We ran DFT-r2SCAN on Ga substituting for Mn in MnS in I-4m2 (1 in 16) and found that its substitution energy is 1.8 eV.
We ran DFT-PBE on F substituting for N (next to 6 W) in W3MoN4 in P-6m2 (1 in 12) and found that its substitution energy is 0.9 eV.
When an aluminum atom occupying a tin lattice site (AlSn) in ordered Sn₀.₅Ge₀.₂₅Si₀.₂₅O₂ in Cmmm, orthorhombic (1/4 substitution) is calculated with DFT-PBEsol, the substitution energy is -2.2 eV.
When Cl substituting for Se in SnSSe in P3m1 (under -1.2% of biaxial strain in the (0001) plane, 1 in 9) is calculated with DFT-r2SCAN (remark: doubtful: it includes the strain energy of another functional's geometry), the substitution energy is -0.7 eV.
When an antimony atom occupying a silicon lattice site (SbSi) in zinc blende Si₀.₅Ge₀.₅ (1/16 substitution) is calculated with DFT-PBEsol, the substitution energy is 0.9 eV.
When P substituting for Se (next to 2 Ti and 1 Zr) in ZrTiSe2Te2 in Pm (1 in 8) is calculated with optB88-vdW (remark: doubtful: it includes the strain energy of another functional's geometry), the substitution energy is 1.3 eV.
We ran RPBE on a tin atom occupying an antimony lattice site (SnSb) in Ga₃As₂Sb in P3m1, trigonal (1/4 substitution) (remark: doubtful: it includes the strain energy of another functional's geometry) and found that its substitution energy is 0.6 eV.
We ran SevenNet-0 (machine-learned potential) on a fluorine atom occupying an oxygen lattice site (FO) (site 2 of 2) in Mg₂TiGeO₆ in R3, rhombohedral (1/24 substitution) and found that its substitution energy is -0.2 eV.
When a copper atom occupying a cadmium lattice site (CuCd) (site 1 of 4) in Cd₆SSe₅ in R3, rhombohedral (1/12 substitution) is calculated with DFT-r2SCAN, the substitution energy is 1.8 eV.
When a palladium atom occupying a rhodium lattice site (PdRh) in Li₄RhH₄ in I4/m, tetragonal (1/4 substitution) is calculated with DFT-PBE (remark: doubtful: it includes the strain energy of another functional's geometry), the substitution energy is 0.4 eV.
When Br substituting for Se (next to 2 Ge and 1 Sn) in SnGe3SSe3 in Pm (1 in 12) is calculated with DFT-PBE (remark: doubtful: it includes the strain energy of another functional's geometry), the substitution energy is 0.4 eV.
We ran DFT (LDA) on a bismuth atom occupying a tin lattice site (BiSn) in CdSnSb₂ in R3m, rhombohedral (1/7 substitution) (remark: doubtful: it includes the strain energy of another functional's geometry) and found that its substitution energy is 0.5 eV.